Calculated properties

Task: estimate the r2SCAN+U result for PaUO₄ [I4₁/amd].
Answer: electrons per atom (filled shells, Pa 6d) 1.4, band centre from the valence band top (filled shells, Pa 6d) -6.55 eV, electrons per atom (filled shells, Pa 5f) 1.6, band centre from the valence band top (filled shells, Pa 5f) -3.99 eV, electrons per atom (filled shells, U 6d) 1.2 and band centre from the valence band top (filled shells, U 6d) -6.17 eV

Task: estimate the r²SCAN result for BaF₂ [P6̄2m].
Answer: electrons per atom (filled shells, Ba 5p) 5.9, band centre from the valence band top (filled shells, Ba 5p) -8.31 eV, electrons per atom (filled shells, F 2p) 5.8 and band centre from the valence band top (filled shells, F 2p) -0.74 eV